compound & case & method & remark & segregation energy E$_{seg}$, referenced to the lowest-energy site in bulk Ru (negative means segregation is favorable) [eV] \\
\hline
interstitial-site O at the 86° asymmetric boundary joining (8 -9 1 5) and (4 -3 -1 -15) grain surfaces in Ru (hcp) & site 58 of 143, sorted from most to least stable with an ML potential, 0.97 solute atoms nm⁻² & RPBE & not checked against measurements & -1.23 \\